Computed values

GaN, (Al_Ga + Be_Ga) complex, charge 0, spin 1/2, about Cs symmetry, nucleus: N with 1 Al at 1.90 Å and 3 Ga at 1.96 Å, 2.91 Å from the atom with the most spin
functional: HSE
net p spin on the atom (in its PAW sphere): 0.030 electrons

MgZnO2 in space group Pmc2₁ doped to 2.6×10²¹ cm⁻³ with F on the O sublattice (6.25% of sites), ordered alloy, periodic array of neutral dopants, site beside 2 Mg and 2 Zn, at the undoped r2SCAN lattice, site symmetry m, no spin-orbit coupling
functional: TASK on r²SCAN geometries
remark: not checked against measurements; another form is close in energy, and other methods may prefer it
dopant scattering potential for electrons (rms matrix element times cell volume, between states 0.96 Å⁻¹ apart and 1.88 eV from the band edge): 24 eV Å³

single H atom inserted into amorphous Ru80P20, avg. over cells, w/o ZPE
functional: RPBE on rescaled r²SCAN geometries
remark: the same calculation in r2SCAN missed its lab check on diffusion barriers; a learned potential made the glass
solution energy at the most stable site (per atom, from H2 gas): 0.14 eV

gas-phase abstraction Sc(Me-amd)3 + CH3 → Sc(CH3NC(CH3)NCH2)(Me-amd)2 + CH4, Me-amd: N,N'-dimethylacetamidinate
functional: PBE0-D3(BJ)//ωB97X-D3(BJ)
remark: the same calculation in ωB97M-V missed its lab check on transition metals' reaction enthalpies
reaction enthalpy at 298 K: -85.8 kJ/mol

InCl2(H2O)–PH2 + H2O (aqueous In–P cleavage, InP cluster model), pure-water hydrolysis, 3 explicit water molecules added
functional: ωB97M-V/SMD//B3LYP-D4
remark: this method missed its lab check; includes the metal's uptake of water; the metal may hold too few waters
electronic energy of the product complex relative to the separated reactants: -17.5 kJ/mol

BMe3 adsorbed on bare monoclinic ZrO2(-111), coverage 0.75 per nm², intact
functional: r²SCAN+rVV10
remark: not checked against measurements
adsorption energy (negative if bound): -1.39 eV

alpha-cristobalite SiO2 (101) surface carrying 4.9 × 10¹⁴ single silanols/cm², band of the Si-O stretch of O bonded to Hf and Si (mixed with the Hf-O stretch of O bonded to Hf and Si; one mode per cell) at the reacting site before the step O-HfCl3* + MeOH → O-HfCl2(OMe)* + HCl (earlier: HfCl4 binds at O-H and loses Cl as HCl), lateral cell size 1.6 nm²
functional: r²SCAN+rVV10
remark: not checked against measurements
infrared intensity (per cell, field normal to the surface): 340 km/mol

ScAl (#221), free-standing 0.68 nm thick (111) film, 7 atomic layers, Al-terminated on both sides, T = 300 K, transport along [1-21]
functional: PBEsol on rescaled r²SCAN geometries
remark: not checked against measurements
ballistic conductance per width: 3.50 G₀/nm
ballistic conductance per cross-sectional area: 0.401 ×10¹⁵ S/m²
ratio to the bulk's ballistic conductance per area: 1.06
ratio to the bulk's conductivity (at the same constant relaxation time): 0.776

YAl3N4 (#8), Rh_Al, alloy with ordered site occupancy, 2a crystallographic site with 4 adjacent nitrogen atoms, 1.95 Å away on average, μi set to the energy per atom of each pure element
functional: r²SCAN with HSE06 band edges
remark: not checked against measurements
formation energy with Fermi level in mid gap: 5.40 eV
most stable charge with Fermi level in mid gap: 0.00 e

the reaction Si2H6* → 2 SiH3* on Mo(321) precovered with 10.8 F per nm², 1.11 nm² cell
functional: RPBE//rev-vdW-DF2
remark: the layer rearranges into a higher form than its reference, and a lower one may exist; the barrier may be too low, as DFT didn't follow the whole path
reverse activation barrier from the separately adsorbed products: 1.14 eV
energy of the transition state relative to the gas-phase reactant: 1.09 eV

Mg,Ta-codoped polar orthorhombic Hf0.5Zr0.5O2 (Pca2₁) with 6.25% Mg and 12.5% Ta on the cation sites, zero pressure, one Hf13Zr13Ta4Mg2O64 SQS
functional: r²SCAN+rVV10
mean Born effective charge of Ta: 6.18 e
mean Born effective charge of Hf: 5.26 e
mean Born effective charge of Zr: 5.33 e
mean Born effective charge of Mg: 2.39 e
mean Born effective charge of O: -2.61 e

Si-O bond breaking by OH⁻(aq) in SiO2 modeled as a Si(OSiH3)F2-OSiH3 cluster, extra explicit waters: 2, etchant: 1 M, mechanism: associative
functional: ωB97M-V/SMD//B3LYP-D4
remark: this method missed its lab check
Gibbs energy of the first transition state relative to the separated reactants (Si-O forms and H transfer, 25 °C): 23.5 kJ/mol
Gibbs energy of the intermediate relative to the separated reactants (adduct, 25 °C): -64.6 kJ/mol
Gibbs energy of the second transition state relative to the separated reactants (Si-O breaks, 25 °C): -3.9 kJ/mol
Gibbs energy of the product complex relative to the separated reactants (25 °C): -58.8 kJ/mol

gaseous WF2, name: tungsten difluoride
functional: binary-encounter-Bethe (BEB) theory on G0W0 levels//ωB97X-D3(BJ)
remark: not checked against measurements; a ground state's spin is unsure
total electron-impact ionization cross section at 8 eV: 0.00628 Å²
total electron-impact ionization cross section at 10 eV: 0.358 Å²
total electron-impact ionization cross section at 12 eV: 1.02 Å²
total electron-impact ionization cross section at 15 eV: 1.88 Å²
total electron-impact ionization cross section at 20 eV: 3.34 Å²
total electron-impact ionization cross section at 30 eV: 5.47 Å²

reaction Ru(CH3)Cp(CO)2* → Ru(cyclo[CCHCHCHCH])(CH3)(CO)2* + H* on Ru(0001) precovered with 1.9 (Cp) per nm², simulation cell of 1.59 nm² in the surface plane
functional: harmonic transition-state theory on RPBE//rev-vdW-DF2
remark: may be too fast, as any rise to the separated fragments isn't counted
log10 of the reaction probability per collision from the gas (300 °C, if the layer doesn't block it): -11.8

HfO2(001) (monoclinic, fluorinated, bridging F: 7.6 nm⁻²), surface Hf atom (bonded to 4 O and 2 F, and to F of the adsorbate; 0.9 Å below the adsorbate-free surface's top heavy atom) beside intact adsorbed MoF6, areal coverage of 0.95 per square nanometer
functional: PBEsol ΔSCF on r²SCAN+rVV10 geometries
remark: its lab check passed, but had no case like this; one of several forms of this termination; the surface is metastable, as it has a lower form; partly dissociated, with a bond stretched by over 18%; at best metastable, as a reacted form is lower; less sure for a transition metal in a compound
core-level Hf 4f7/2 binding-energy shift (relative to the substrate's own line): 0.27 eV

oxygen vacancy close to the interface between nitrided SiO2 and Si(110), site in the amorphous SiO2 film, 3.4 Å off interface 1, CN = 2 (Si)
functional: r²SCAN
remark: one site in one model; the same calculation in HSE06 missed its lab check
effective correlation energy U (charge +1): -1.50 eV

amorphous In-Zn-O with In:Zn = 1:2, In atom (with a share of the trapped electrons; neighbours O at 2.10, 2.15 and 2.34 Å; nearest metal In at 2.91 Å; 3.73 Å from the defect) at interstitial H (charge -1; as a hydroxyl; nearest metals Zn at 2.4 Å, In at 2.5 Å, Zn at 2.6 Å, In at 2.7 Å and Zn at 2.7 Å)
functional: LAK ΔSCF on r²SCAN geometries
remark: not checked against measurements; a learned potential made the glass; it may ionize in a larger cell; metals trap two of the electrons, and in HSE06 such forms are almost never as stable as charge +1; without the cell's charged background, about 0.2 eV higher per unit of positive charge
core-level In 3d binding-energy shift (relative to its element's mean in the defect-free film): -0.32 eV

SiF3–OSiH3 + H2O (aqueous Si–O cleavage, SiO2 cluster model), microsolvated with 1 extra H2O, in neat H2O, associative (via adduct)
functional: r²SCAN-D4/SMD//B3LYP-D4
remark: this method missed its lab check; the change with temperature is unreliable
log10 of the Eyring rate per bond in s⁻¹ (80 °C, in pure water): 5.1
log10 of the Eyring rate per bond in s⁻¹ (160 °C, in pure water): 5.0

Cu at the coincidence interface of Ir(111) with TiN(001), one solute atom per 1.02 nm², matched at 16:11 surface cells, rotated by 4.3°, TiN strained by 3.6% and 0.3%
functional: r²SCAN
remark: not checked against measurements; an idealized interface, with no sites tried inside the TiN; may not be fully relaxed
free-surface segregation energy from a substitutional site in bulk Ir (negative if bound) (solute on the Ir fracture surface): -0.39 eV

a-In–Ga–Zn–O with cation ratio In:Ga:Zn = 3:1:1, In atom (bonded to 5 O; 2.70 Å from the defect) at interstitial H (charge +1; as a hydroxyl; nearest metals In at 2.6 Å, Ga at 2.7 Å, In at 2.7 Å, In at 2.8 Å and In at 2.8 Å)
functional: r²SCAN
remark: such values missed their lab check, which had only other elements; a learned potential made the glass
quadrupole coupling C_Q of ¹¹⁵In: 204 MHz
field-gradient asymmetry η: 0.31

exit-channel complex of the gas-phase TaH2Br3 + AlH3 → TaH3Br2 + AlH2Br ligand exchange, in the singlet electronic state
functional: ωB97X-D3(BJ)
Al-Br distance (bond that the reaction forms): 2.26 Å
Al-Br Mayer bond order (bond that the reaction forms): 1.13

reduced-density amorphous InGaZnO4 (ρ = 4.75 g cm⁻³), O atom (neighbours Ga at 1.87 Å (which has 4 O), In at 2.06 Å (3 O), In at 2.18 Å (5 O); 3.45 Å from the defect) at an O vacancy holding one H (charge 0; as H on metal; the missing O was bonded to 2 In and 1 Zn; nearest metals In at 1.6 Å, Zn at 2.4 Å, In at 2.4 Å, Ga at 3.0 Å and In at 3.7 Å)
functional: r²SCAN
remark: a learned potential made the glass; it may ionize in a larger cell; this form is never the stable one in HSE06
net s spin on the atom (in its PAW sphere): 0.006 electrons
net p spin on the atom (in its PAW sphere): 0.043 electrons

cubic Y2O3, (Ca_Y + Ge_Y) complex, charge +2, spin 1, on the Y site with 6 O at a mean 2.28 Å and the Y site with 6 O at a mean 2.28 Å, about C1 symmetry, nucleus: Ca with 6 O at 2.30 to 2.68 Å, part of the defect, 2.38 Å from the atom with the most spin
functional: HSE
remark: the isotropic part lacks core polarization
principal ⁴³Ca hyperfine value (smallest in size): 1.28 MHz
principal ⁴³Ca hyperfine value (middle in size): 1.35 MHz
principal ⁴³Ca hyperfine value (largest in size): 1.42 MHz

gaseous CrMe2, name: dimethylchromium
functional: G0W0@ωB97X-D3(BJ)//ωB97X-D3(BJ)
remark: not checked against measurements
binding energy of occupied level 1 (counted from the highest, with levels of like energy grouped): 8.2 eV
binding energy of occupied level 2 (counted from the highest, with levels of like energy grouped): 8.7 eV
binding energy of occupied level 3 (counted from the highest, with levels of like energy grouped): 8.9 eV
binding energy of occupied level 4 (counted from the highest, with levels of like energy grouped): 9.0 eV
binding energy of occupied level 5 (counted from the highest, with levels of like energy grouped): 9.3 eV
binding energy of occupied level 6 (counted from the highest, with levels of like energy grouped): 9.8 eV